When a (100)-oriented SrRh2Sn2 surface (P4/nmm, no. 129) (4.5 Å film) is calculated with r2SCAN+SOC, the vacuum work function is 3.60 eV.
We ran vdW-DF on a Pd(Al) center in Rh2O3(II)-type Al2O3 (1 in 16) (remark: doubtful) and found that its calculated width of the largest electronic gap close to EF is 2.740 eV. As measured, undoped Al2O3 (α, R-3c) has a band gap of 8.8 eV (300 K).